Zn4MnSe4Te [I-4, no. 82], keeping the Cd4MnSe4Te lattice by r²SCAN → G_Hill 20.91 GPa, Hill Young's modulus E_H 48.48 GPa, elastic constant C11 48.76 GPa, elastic constant C12 9.81 GPa, elastic constant C13 12.63 GPa, elastic constant C33 45.58 GPa
intermetallic Ta6MoW4Ru [Imm2, no. 44] by SevenNet-l3i5 (machine-learned potential) → formation energy -0.20 eV per atom
Hg3Zn2Se5 (mercury zinc selenide) [Cm, no. 8] by PET-MAD-S 1.6 (machine-learned potential) → atomic volume 26.7 Å^3/atom
C9H4BrN3S2 [P2_1/c, no. 14] by PBEsol0 → calculated E_gap 3.01 eV